1. cleavage of the V–O bond by aqueous F⁻ in the VO(OH)2-OVO(OH)2 cluster model of V2O5, explicit solvation by 3 further H2O, 1 mol dm⁻³ etchant, mechanism in which the metal first coordinates the new ligand: ωB97M-V/C-PCM//B3LYP-D4 (remark: this method missed its lab check; includes the metal's uptake of water; the metal may hold too few waters; forms with a further bridge, which can be much lower, were left out) Gibbs energy of the intermediate relative to the separated reactants (with the bond whole and a new group other than water on the metal, 25 °C) -32.4 kJ/mol, Gibbs energy of the product complex relative to the separated reactants (25 °C) -6.5 kJ/mol
2. H3PO4 attack on cluster-modeled low-k organosilicate (SiF3-CH3) in water with Si-C bond rupture, 1 M etchant, 3 more waters treated explicitly, associative channel: PBE0-D3(BJ)/SMD//B3LYP-D4 (remark: this method missed its lab check) Gibbs energy of the intermediate relative to the separated reactants (adduct, 25 °C) 34.4 kJ/mol
3. aqueous cleavage of the Si-F bond of Si(OSiH3)3-F (a cluster model of fluorinated SiO2) by H3PO4, 1 M etchant, 3 more waters treated explicitly, associative channel: ωB97M-V/C-PCM//B3LYP-D4 (remark: this method missed its lab check) Gibbs energy of the intermediate relative to the separated reactants (adduct, 25 °C) 35.2 kJ/mol
4. aqueous oxidation of the Si-Si bond of SiF-Si across the dimer of a nine-atom cage cut from Si(100) and capped with H (a cluster model of silicon) by HO2⁻, with 3 extra water molecules treated explicitly, 1 mol L⁻¹ etchant, oxidation via a multistep mechanism: PBE0-D3(BJ)/SMD//B3LYP-D4 (remark: this method missed its lab check) Gibbs energy of the intermediate relative to the separated reactants (adduct, 25 °C) -13.5 kJ/mol, Gibbs energy of the second transition state relative to the separated reactants (Si-O forms, Si-Si breaks, O-O breaks and H transfer, 25 °C) -1.5 kJ/mol